[ωB97M-V/SMD//B3LYP-D4 with no outer waters] [Sn(C10H12N2O8)(H2O)2] dissolved in water, square antiprismatic, singlet, ligand bound by 2 amine N and 4 carboxyl O; ligand, in any protonation state: ethylenediaminetetraacetate: lowest Wiberg bond order from Sn to the ligand's carboxyl O = 0.42, highest Wiberg bond order from Sn to the ligand's carboxyl O = 0.45, Wiberg bond order from Sn to the ligand's amine N = 0.29, lowest Wiberg bond order from Sn to water = 0.25, highest Wiberg bond order from Sn to water = 0.26